Calculated properties

| Crystal | Case | Theory | Remark | d_min(Zr_ads···Cl_surf), nonbonded [Å] | Maximum change in Zr–N bond length upon adsorption [Å] |
|---|---|---|---|---|---|
| Zr(NEtMe)4 adsorbed on Ge(100)-(2×1), with one Cl on each dimer atom | coverage 0.39 per nm², intact | r2SCAN+rVV10 | the gap nearly closes, so it's sensitive to the cell and method; at best metastable, as a reacted form is lower in r2SCAN+rVV10 | 3.70 | 0.025 |